Crystal  System  Theory  Magnetic moment within the O's atomic spheres (at 5.62 fs) [μB]  Magnetic moment within the O's atomic spheres (at 11.32 fs) [μB]  Magnetic moment within the O's atomic spheres (at 20.02 fs) [μB]  Magnetic moment within the O's atomic spheres (at 28.97 fs) [μB]  Magnetic moment within the O's atomic spheres (at 40.68 fs) [μB]  Magnetic moment within the O's atomic spheres (at 53.57 fs) [μB]
clean m-HfO2(-111)  recoil ejection of O from the surface, kick 25° from the outward normal at a random open azimuth to the O atom, which has 2 O-Hf bonds to the surface and is outermost, 1.31 nm² cell at 0 K, one trajectory after a recoil of 11.14 eV  r2SCAN molecular dynamics  0.00  0.00  0.96  1.04  1.12  1.18